* AlMeCl2 adsorbed on Ru(0001), with a full layer of H in fcc hollows, associative (non-dissociative) adsorption at 0.99 nm⁻²: r2SCAN+rVV10 deformation energy of the surface 0.08 eV, deformation energy of the adsorbate 0.38 eV, interaction energy of the deformed adsorbate and surface -1.08 eV, nonlocal dispersion term of the adsorption energy -0.45 eV
* an isolated pair of neutral Fe and As atoms, lowest electronic state found, relative to the separate atoms: scalar-relativistic LDA (remark: not checked against measurements) interaction energy (2 Å apart) -3.372 eV
* uncovered amorphous HfO<sub>2</sub> surface, etch step *HfBr + HBr(g) → *HfBr-Br + H (on 1 O) (HBr splitting its H-Br bond; once the site has reacted with 1 HBr), simulation cell with a 1.19 nm² cross-section parallel to the surface: ωB97M-V//r2SCAN+rVV10 (remark: not checked against measurements; one patch of a glass that a learned potential made) adsorption energy before reaction (negative if bound) -0.68 eV
* α-Al<sub>2</sub>O<sub>3</sub> [R-3c, rhombohedral], antimony-for-aluminum substitution, charge -1, spin 1/2, about C3 symmetry, nucleus: O with 4 Al at 1.88 to 2.00 Å, 2.93 Å from the atom with the most spin, mean of 3 alike: HSE06 net p spin on the atom (in its PAW sphere) 0.021 electrons
* the reaction CH3F* → CH3* + F* on Al-terminated RuAl(100): rev-vdW-DF2 (remark: not checked against measurements) reaction energy (each species adsorbed separately) -2.74 eV
* surface reaction [W((CH<sub>3</sub>)<sub>3</sub>CN)(N(CH<sub>3</sub>)<sub>2</sub>)]_ad → [W(N(CH<sub>3</sub>)<sub>2</sub>)]_ad + [(CH<sub>3</sub>)<sub>3</sub>CN]_ad on the (110) facet of W: harmonic transition-state theory on r2SCAN+rVV10//rev-vdW-DF2 (remark: the same calculation in rev-vdW-DF2 missed its lab check on barriers; an earlier saddle may be higher; the saddle is mainly another motion than the bond's breaking) log10 of the forward rate constant in s⁻¹ (200 °C) 7.0, log10 of the forward rate constant in s⁻¹ (300 °C) 8.0, log10 of the forward rate constant in s⁻¹ (400 °C) 8.7, log10 of the backward rate constant in s⁻¹ (300 °C, per site at unit coverages) 8.5
* initially clean Si(100)-p(2×2) with buckled dimers after adsorption of 0.8 HCl molecules per nm², simulation cell with a 1.18 nm² cross-section parallel to the surface: r2SCAN+rVV10 mean Bader charge (added Cl bonded to 1 Si) -0.78 e, mean Cl-Si bond length (added Cl bonded to 1 Si) 2.078 Å
* wurtzite AlN with Ca on 4.17% of the cation sites and Ti on 4.17% of the cation sites, stress-free, one quasi-random Al44Ca2Ti2N48 cell, lowest unconstrained path found for polarization reversal in 48 formula units: r2SCAN+rVV10 (remark: not checked against measurements) switching barrier 80.8 meV per formula unit
* Cu [Fm-3m, cubic], uniaxial strain ε<sub>zz</sub>, z ⊥ (110), ε<sub>xx</sub> = ε<sub>yy</sub> = ε<sub>xy</sub> = 0: r²SCAN true tensile stress (at 1.2% tensile strain) 2.96 GPa, true tensile stress (at 3% tensile strain) 6.74 GPa, true tensile stress (at 6% tensile strain) 11.5 GPa, true tensile stress (at 9% tensile strain) 15.0 GPa, true tensile stress (at 12% tensile strain) 17.4 GPa
* wurtzite BeO, tantalum-for-beryllium substitution: DD-RSH-CAM emission width at 300 K (electron capture at charge +2) 0.88 eV
* GaN, mercury-for-gallium substitution, most stable configuration of each charge state: r²SCAN (remark: not checked against measurements) relaxation volume (charge -1, Fermi level at the valence band top) 10.0 Å³, relaxation volume (charge -1, Fermi level at the conduction band bottom) 4.3 Å³, slope of the formation energy with tensile biaxial strain in the (001) plane (charge -1, Fermi level at the valence band top) -150 meV/%, slope of the formation energy with tensile strain under uniaxial stress along [100] (charge -1, Fermi level at the valence band top) -51 meV/%
* dissociation of adsorbed SiCl<sub>4</sub> into adsorbed SiCl<sub>3</sub> and Cl on Ni/Si-terminated NiSi(010) (b < a < c setting): rev-vdW-DF2 (remark: not checked against measurements) reaction energy (each species adsorbed separately) -1.26 eV
* Cl-covered Si(001)-2×1, reaction SiCl2(g) + Cl* → SiCl3* (insertion in a surface bond) at a surface Ge atom next to Si, 2.36 nm² cell: transition-state theory on RPBE//r2SCAN+rVV10 (remark: not checked against measurements) log10 of the rate of crossing the barrier in s⁻¹ (from the gas at 1 Torr, per free site, 400 °C) -5.5, log10 of the rate of crossing the barrier in s⁻¹ (from the gas at 1 Torr, per free site, 600 °C) -3.9, log10 of the rate of crossing the barrier in s⁻¹ (from the gas at 1 Torr, per free site, 800 °C) -2.9, log10 of the rate of crossing the barrier in s⁻¹ (from the gas at 1 Torr, per free site, 1000 °C) -2.1
* the reaction CH3C(O)NCH2* → CH3C(O)NCH* + H* on Rh(111): optB88-vdW//rev-vdW-DF2 (remark: not checked against measurements) reaction energy (each species adsorbed separately) 0.19 eV
* C interstitial impurity inside a free-standing trigonal-prismatic (2H) MoSe<sub>2</sub> monolayer: HSE06 (remark: the same atoms are lower as another defect; not checked against measurements) formation energy when neutral (from graphite) 3.87 eV
* a-InGaZnO<sub>4</sub> at a low density of 4.75 g/cm³, Ga atom (bonded to 4 O; 3.48 Å from the defect) at an O vacancy holding one H (charge -1; as H on metal; the missing O was bonded to 1 In, 2 Ga and 1 Zn; nearest metals Ga at 1.9 Å, Ga at 2.2 Å, In at 2.3 Å, Ga at 2.9 Å and Zn at 3.0 Å): r²SCAN (remark: such values missed their lab check; a learned potential made the glass; metals trap two of the electrons, and in HSE06 such forms are almost never as stable as charge +1; the sign means little, as η is near 1) quadrupole coupling C_Q of ⁷¹Ga 11.8 MHz, field-gradient asymmetry η 1